Calculated properties

At the transition-state theory on rev-vdW-DF2//r²SCAN+rVV10 (no better than guessing on published processes) level, the initial uptake of (cyclopentadienyl)trimethoxohafnium with no inhibitor on bare TiN(100) versus amorphous SiO2 with 4.1 OH per nm² (precursor at 10 Pa) (remark: this method missed its lab check on sticking probabilities; first steps on ideal surfaces, not a film's selectivity; one patch of a glass that a learned potential made; the slab has a lower form; this approach missed its lab check on selectivity; uptake on TiN(100) may be too high) shows a log₁₀ of the uptake-rate ratio of TiN(100) to SiO₂ at 150 °C of 0.0 and a log₁₀ of the uptake-rate ratio of TiN(100) to SiO₂ at 250 °C of 0.3.